With HSE, we obtain for the fluorine–tungsten complex (F_O–W_Hf) in ordered Hf0.5Zr0.5O2 (space group #7) (ordered alloy, lowest-energy configuration for each charge state) (remark: the supercell may bias an open shell's anisotropy; not checked against measurements) a slope of the formation energy with tensile biaxial strain in the (001) plane (charge +1, Fermi level at the valence band top) of 35 meV/% and a slope of the formation energy with tensile strain under uniaxial stress along [100] (charge +1, Fermi level at the valence band top) of -1 meV/%. Calculations on H2O on unpassivated RuO2(110) (molecular adsorption, coverage 0.85 nm⁻²) with r2SCAN+rVV10 (remark: this method missed its lab check; the slab's magnetism is unchecked; the slab's magnetism is probably much exaggerated) yield an adsorption energy (negative if bound) of -1.42 eV. With rev-vdW-DF2//r2SCAN+rVV10, we obtain for WCl5 adsorbed on amorphous SiO2 with 4.1 OH per nm² (1.45 nm² cell) (remark: not checked against measurements; one patch of a glass that a learned potential made; the slab has a lower form) a molecular adsorption energy (negative if bound) of -0.98 eV. Calculations on an In atom (neighbours O at 2.06, 2.11, 2.27, 2.30 and 2.54 Å; H at 2.04 Å; nearest metal Ga at 3.21 Å; 1.82 Å from the defect) at an O vacancy holding one H (charge +1; as H on metal; the missing O was bonded to 2 In, 1 Ga and 1 Zn; nearest metals In at 1.8 Å, Zn at 2.2 Å, Ga at 2.2 Å, In at 2.5 Å and Zn at 3.4 Å) in amorphous In-Ga-Zn oxide (In:Ga:Zn = 1:3:6) with HSE06 ΔSCF on r2SCAN geometries (remark: not checked against measurements; a learned potential made the glass; includes a lasting rearrangement of the glass; without the cell's charged background, about 0.2 eV higher per unit of positive charge) yield a core-level In 3d binding-energy shift (relative to its element's mean in the defect-free film) of 0.37 eV. With transition-state theory on rev-vdW-DF2//r2SCAN+rVV10 (no better than guessing on published processes), we obtain for the initial uptake of TiCl4 with no inhibitor on bare Mo(110) versus amorphous TiO2 with 4.1 OH per nm² (precursor at 10 Pa) (remark: this method missed its lab check on sticking probabilities; first steps on ideal surfaces, not a film's selectivity; one patch of a glass that a learned potential made; this approach missed its lab check on selectivity; uptake on Mo(110) may be too high; uptake on TiO2 may be too high) a log10 of the uptake rate on Mo(110) over that on TiO2 (150 °C) of 0.0, a log10 of the uptake rate on Mo(110) over that on TiO2 (250 °C) of 0.0 and a log10 of the uptake rate on Mo(110) over that on TiO2 (350 °C) of 0.0. With B2GP-PLYP-D3(BJ)//ωB97X-D3(BJ), we obtain for the gas-phase dissociative electron attachment e⁻ + SiHMe2Cl → SiHMe2⁻ + Cl (remark: not checked against measurements) a thermochemical threshold energy at 0 K of 4.05 eV. Calculations on one N2 molecule in phosphosilicate glass with one P to eight Si (modelled as Si32P4O74) (at one cell's bottleneck, in a ring of 8 Si, 2 P and 10 O atoms, centred 2.22 Å from the nearest atom of the undisturbed glass, closest contact N to O 2.73 Å, at the transition state) with r2SCAN+rVV10 (remark: the glass is a bond-switching model) yield a harmonic wavenumber of the guest with the glass held still (highest mode) of 2490 cm-1, a harmonic wavenumber of the guest with the glass held still (2nd highest mode) of 230 cm-1, a harmonic wavenumber of the guest with the glass held still (3rd highest mode) of 200 cm-1, a harmonic wavenumber of the guest with the glass held still (4th highest mode) of 180 cm-1 and a harmonic wavenumber of the guest with the glass held still (5th highest mode) of 160 cm-1. With HSE06-D3(BJ)//r2SCAN+rVV10, we obtain for bis(ethylcyclopentadienyl)ruthenium adsorbed on a full inhibitor layer of 2,2,6,6-tetramethyl-3,5-heptanedione (enol) (bound by Hthd + NH2* → C11H19O2* + NH3; 1.7 per nm²), less one molecule per cell, on amorphous Si3N4 with 4.3×10¹⁴ cm⁻² NH2 and 4.3×10¹⁴ cm⁻² NH (1.16 nm² of surface per supercell) (remark: not checked against measurements; crowded by its periodic images; one patch of a glass that a learned potential made; the reference layer relaxed to a lower form; the slab has a lower form) a molecular adsorption energy (negative if bound) of -1.06 eV.